Calculated properties

Within r2SCAN, NiAs-type MnSe in P63/mmc is found to have a constant-volume specific heat capacity at 298 K of 0.359 J/(g K).

Within r2SCAN, BaZnF4 in Cmc21 is found to have a constant-volume specific heat capacity at 298 K of 0.482 J/(g K).